Simulation summary

[r²SCAN+rVV10//rev-vdW-DF2] the reaction MoO(acac)* → MoO* + acac* on Mo(321), acac: acetylacetonate (remark: the same calculation in rev-vdW-DF2 missed its lab check; the barrier may be far too high, as the path may not begin at the reactant's lowest pose; no saddle, as the path falls straight to the products): energy of the proposed path's top above the adsorbed reactant = 1.52 eV
[RPBE//rev-vdW-DF2] reaction Ru(cyclo[C(CHCH3)CHCHCHCH])(EtCp)* → Ru(EtCp)* + cyclo[C(CHCH3)CHCHCHCH]* on Ru(10-11) (remark: close to its periodic image, so may depend on the cell's size; no saddle, and the path may rise further): energy of the proposed path's top above the adsorbed reactant = 1.08 eV